amorphous Ge21Si12S67 / hybrid DFT (HSE06) (remark: a learned potential made the glass) / theoretical gap without tail states 3.195 eV
amorphous silicon-antimony-tellurium (14 at.% Si, 7 at.% Sb and 79 at.% Te) / hybrid DFT (HSE06) (remark: a learned potential made the glass) / theoretical gap without tail states 1.403 eV
amorphous silicon-antimony-selenium-sulfur (19 at.% Si, 20 at.% Sb, 39.6 at.% Se and 21.4 at.% S) / hybrid DFT (HSE06) (remark: a learned potential made the glass) / theoretical gap without tail states 2.477 eV
amorphous silicon-arsenic-selenium (11 at.% Si, 38 at.% As and 51 at.% Se) / hybrid DFT (HSE06) (remark: a learned potential made the glass) / theoretical gap without tail states 2.217 eV
amorphous arsenic-tellurium (44 at.% As and 56 at.% Te) / hybrid DFT (HSE06) (remark: a learned potential made the glass) / theoretical gap without tail states 1.301 eV
amorphous Ge27Si17As13Te43 / hybrid DFT (HSE06) (remark: a learned potential made the glass) / theoretical gap without tail states 1.449 eV
amorphous Ge37Ga15Sb6S42 / hybrid DFT (HSE06) (remark: a learned potential made the glass) / theoretical gap without tail states 1.802 eV
amorphous silicon-arsenic-selenium (7 at.% Si, 9 at.% As and 84 at.% Se) / hybrid DFT (HSE06) (remark: a learned potential made the glass) / theoretical gap without tail states 2.328 eV
amorphous antimony-tellurium-selenium (19 at.% Sb, 40.5 at.% Te and 40.5 at.% Se) / hybrid DFT (HSE06) (remark: a learned potential made the glass) / theoretical gap without tail states 1.199 eV
amorphous germanium-selenium (31 at.% Ge and 69 at.% Se) / hybrid DFT (HSE06) (remark: a learned potential made the glass) / theoretical gap without tail states 2.196 eV
amorphous germanium-arsenic-selenium-sulfur (10 at.% Ge, 20 at.% As, 57.4 at.% Se and 12.6 at.% S) / hybrid DFT (HSE06) (remark: a learned potential made the glass) / theoretical gap without tail states 2.324 eV
amorphous gallium-germanium-tellurium-selenium (13 at.% Ga, 36 at.% Ge, 40.8 at.% Te and 10.2 at.% Se) / r2SCAN+D3 (remark: a learned potential made the glass) / theoretical gap without tail states 1.198 eV
amorphous Ge17Se83 / hybrid DFT (HSE06) (remark: a learned potential made the glass) / theoretical gap without tail states 2.312 eV
amorphous arsenic-antimony-selenium (29 at.% As, 24 at.% Sb and 47 at.% Se) / hybrid DFT (HSE06) (remark: a learned potential made the glass) / theoretical gap without tail states 1.888 eV
amorphous gallium-germanium-silicon-selenium-sulfur (7 at.% Ga, 27 at.% Ge, 14 at.% Si, 6.8 at.% Se and 45.2 at.% S) / hybrid DFT (HSE06) (remark: a learned potential made the glass) / theoretical gap without tail states 2.244 eV
amorphous germanium-silicon-selenium (22 at.% Ge, 5 at.% Si and 73 at.% Se) / r2SCAN+D3 (remark: a learned potential made the glass) / theoretical gap without tail states 1.798 eV
amorphous germanium-arsenic-antimony-selenium (34 at.% Ge, 7 at.% As, 19 at.% Sb and 40 at.% Se) / hybrid DFT (HSE06) (remark: a learned potential made the glass) / theoretical gap without tail states 1.573 eV
amorphous germanium-tellurium-selenium (27 at.% Ge, 28.5 at.% Te and 44.5 at.% Se) / hybrid DFT (HSE06) (remark: a learned potential made the glass) / theoretical gap without tail states 1.783 eV
amorphous Ge18Si17Se65 / hybrid DFT (HSE06) (remark: a learned potential made the glass) / theoretical gap without tail states 2.502 eV
amorphous Ge22S78 / r2SCAN+D3 (remark: a learned potential made the glass) / theoretical gap without tail states 2.568 eV
amorphous germanium-antimony-selenium-sulfur (23 at.% Ge, 15 at.% Sb, 43.4 at.% Se and 18.6 at.% S) / hybrid DFT (HSE06) (remark: a learned potential made the glass) / theoretical gap without tail states 2.325 eV
amorphous silicon-antimony-tellurium-selenium (18 at.% Si, 16 at.% Sb, 52.1 at.% Te and 13.9 at.% Se) / hybrid DFT (HSE06) (remark: a learned potential made the glass) / theoretical gap without tail states 1.699 eV
amorphous germanium-antimony-selenium (34 at.% Ge, 11 at.% Sb and 55 at.% Se) / hybrid DFT (HSE06) (remark: a learned potential made the glass) / theoretical gap without tail states 1.861 eV
amorphous Si18Sb5Te51.6Se25.4 / hybrid DFT (HSE06) (remark: a learned potential made the glass) / theoretical gap without tail states 1.726 eV